Calculated properties

Compound & Space group & System & Functional & Result \\
\hline
Co$_{3}$Ni$_{4}$Pt & P4/mmm & double counting: fixed, bands: r2scan, kelvin: 600 & r²SCAN+DMFT at 600 K with a fixed double counting, paramagnetic & paramagnet's gap by DMFT 0.0 eV; paramagnet's largest lasting local moment along one axis by DMFT 0.95 μB \\
Fe$_{4}$Os & Fmmm & double counting: fixed, kelvin: 600 & r²SCAN+DMFT at 600 K with a fixed double counting, paramagnetic & paramagnet's gap by DMFT 0.0 eV \\
BaO$_{3}$V & P6$_{3}$/mmc & double counting: fixed, bands: r2scan, kelvin: 600 & r²SCAN+DMFT at 600 K with a fixed double counting, paramagnetic & paramagnet's gap by DMFT 0.0 eV; paramagnet's largest lasting local moment along one axis by DMFT 0.54 μB; largest instantaneous local moment along one axis by DMFT 1.61 μB \\
N$_{6}$Sr$_{3}$Ti$_{2}$V & P4/nmm & double counting: fixed, bands: pbesol, kelvin: 600 & PBEsol+DMFT at 600 K with a fixed double counting, paramagnetic & paramagnet's gap by DMFT 0.0 eV; mass enhancement by DMFT 3.42; electronic heat capacity coefficient γ by DMFT, per formula unit 30.5 mJ/(mol K²); paramagnet's largest lasting local moment along one axis by DMFT 0.83 μB; largest instantaneous local moment along one axis by DMFT 1.71 μB \\
Li$_{2}$Se$_{8}$Ti$_{5}$ & Cm & double counting: fixed, bands: r2scan, kelvin: 600 & r²SCAN+DMFT at 600 K with a fixed double counting, paramagnetic & paramagnet's gap by DMFT 0.0 eV; paramagnet's largest lasting local moment along one axis by DMFT 0.43 μB; largest instantaneous local moment along one axis by DMFT 1.61 μB \\
Hf$_{2}$Ni$_{9}$Sn & P$\bar{3}$m1 & double counting: fixed, bands: pbesol, kelvin: 600 & PBEsol+DMFT at 600 K with a fixed double counting, paramagnetic & paramagnet's gap by DMFT 0.0 eV; mass enhancement by DMFT 1.27; electronic heat capacity coefficient γ by DMFT, per formula unit 5.9 mJ/(mol K²); paramagnet's largest lasting local moment along one axis by DMFT 0.02 μB; largest instantaneous local moment along one axis by DMFT 1.00 μB \\
AlAs$_{2}$BaFeLi$_{2}$P & Pmmn & double counting: fixed, bands: r2scan, kelvin: 600 & r²SCAN+DMFT at 600 K with a fixed double counting, paramagnetic & paramagnet's gap by DMFT 0.0 eV; paramagnet's largest lasting local moment along one axis by DMFT 0.53 μB; largest instantaneous local moment along one axis by DMFT 1.89 μB \\
B$_{3}$CoMn & Cmcm & - & r²SCAN+DMFT at 600 K with a fixed double counting, paramagnetic & paramagnet's gap by DMFT 0.0 eV; largest instantaneous local moment along one axis by DMFT 2.26 μB; lasting local moment by DMFT 1.41 μB \\
H$_{2}$MnN$_{6}$V$_{11}$ & Cm & j: 0.73, double counting: following, bands: r2scan, kelvin: 600 & r²SCAN+DMFT at 600 K with J = 0.73 eV, paramagnetic & paramagnet's gap by DMFT 0.0 eV \\
Ni3Pd13Te2 & P321 & double counting: fixed, bands: r2scan, kelvin: 600 & r²SCAN+DMFT at 600 K with a fixed double counting, paramagnetic & paramagnet's gap by DMFT 0.0 eV; paramagnet's largest lasting local moment along one axis by DMFT 0.67 μB; largest instantaneous local moment along one axis by DMFT 1.06 μB \\
Co$_{2}$ReW & Amm2 & double counting: fixed, bands: pbesol, kelvin: 600 & PBEsol+DMFT at 600 K with a fixed double counting, paramagnetic & paramagnet's gap by DMFT 0.0 eV; mass enhancement by DMFT 1.60; electronic heat capacity coefficient γ by DMFT, per formula unit 19.2 mJ/(mol K²); lasting local moment by DMFT 0.40 μB; largest instantaneous local moment along one axis by DMFT 1.53 μB \\
AlCFe$_{3}$ & R$\bar{3}$m & double counting: fixed, bands: r2scan, kelvin: 600 & r²SCAN+DMFT at 600 K with a fixed double counting, paramagnetic & paramagnet's gap by DMFT 0.0 eV; paramagnet's largest lasting local moment along one axis by DMFT 0.60 μB; largest instantaneous local moment along one axis by DMFT 1.83 μB \\
VPd2 & Immm & double counting: fixed, bands: r2scan, kelvin: 600 & r²SCAN+DMFT at 600 K with a fixed double counting, paramagnetic & paramagnet's gap by DMFT 0.0 eV; mass enhancement by DMFT 1.40; paramagnet's largest lasting local moment along one axis by DMFT 0.50 μB; largest instantaneous local moment along one axis by DMFT 2.03 μB \\
Ni$_{2}$Pd$_{3}$ & P$\bar{3}$m1 & u: 3.0, double counting: fixed, bands: r2scan, kelvin: 600 & r²SCAN+DMFT at 600 K with U = 3 eV and a fixed double counting, paramagnetic & paramagnet's gap by DMFT 0.0 eV; paramagnet's largest lasting local moment along one axis by DMFT 0.52 μB; largest instantaneous local moment along one axis by DMFT 1.12 μB \\
Cr$_{4}$N$_{4}$Sr & I4/m & double counting: fixed, bands: r2scan, kelvin: 600 & r²SCAN+DMFT at 600 K with a fixed double counting, paramagnetic & paramagnet's gap by DMFT 0.0 eV; paramagnet's largest lasting local moment along one axis by DMFT 1.02 μB; largest instantaneous local moment along one axis by DMFT 2.21 μB \\
FeRhSi$_{2}$Y & P4/nmm & double counting: fixed, bands: pbesol, kelvin: 600 & PBEsol+DMFT at 600 K with a fixed double counting, paramagnetic & paramagnet's gap by DMFT 0.0 eV; mass enhancement by DMFT 1.60; electronic heat capacity coefficient γ by DMFT, per formula unit 13.4 mJ/(mol K²); paramagnet's largest lasting local moment along one axis by DMFT 0.80 μB; largest instantaneous local moment along one axis by DMFT 1.90 μB \\